DFT results

LAK on r2SCAN geometries predicts that an O atom (bonded to 3 In and 1 Zn; 3.18 Å from the defect) at an O vacancy holding one H (charge +1; as H on metal; the missing O was bonded to 2 In and 1 Ga; nearest metals Ga at 1.7 Å, In at 2.4 Å, In at 2.6 Å, In at 3.3 Å and In at 3.6 Å) in non-crystalline In–Ga–Zn oxide with [In]:[Ga]:[Zn] = 4:1:1 (remark: such values missed their lab check; a learned potential made the glass; the sign means little, as η is near 1) has an oxygen-17 quadrupolar coupling C_Q of 2.65 MHz.
r2SCAN gives an O atom (bonded to 3 In and 1 Ga; 3.05 Å from the defect) at interstitial H (charge +1; as a hydroxyl; nearest metals Ga at 2.4 Å, Ga at 2.6 Å, Ga at 2.7 Å, In at 2.8 Å and In at 2.9 Å) in a-In-Ga-O (cation ratio In:Ga = 1:5) (remark: such values missed their lab check; a learned potential made the glass) an oxygen-17 quadrupolar coupling C_Q of 2.51 MHz and a η (EFG) of 0.81.
r2SCAN gives an O atom (bonded to 1 In and 3 Zn; 3.97 Å from the defect) at interstitial H (charge +1; as a hydroxyl; nearest metals Zn at 2.4 Å, Zn at 2.5 Å, Zn at 2.6 Å, In at 2.7 Å and Zn at 3.0 Å) in amorphous In-Zn oxide (In:Zn = 1:2) (remark: such values missed their lab check; a learned potential made the glass) an oxygen-17 quadrupolar coupling C_Q of 2.67 MHz and a η (EFG) of 0.34.
r2SCAN predicts that an O atom (bonded to 1 Ga and 2 Zn; 3.45 Å from the defect) at an O vacancy with one H 3.5 Å away (charge -1; as H on metal; the missing O was bonded to 2 Ga and 1 Zn; the metals nearest to the vacant site are Ga at 1.3 Å, Ga at 1.8 Å, Zn at 2.1 Å, Ga at 3.2 Å and Ga at 3.5 Å) in a-Ga-Zn-O (cation ratio Ga:Zn = 2:1) (remark: such values missed their lab check; a learned potential made the glass; metals trap two of the electrons; the sign means little, as η is near 1) has an oxygen-17 quadrupolar coupling C_Q of 3.90 MHz and a η (EFG) of 1.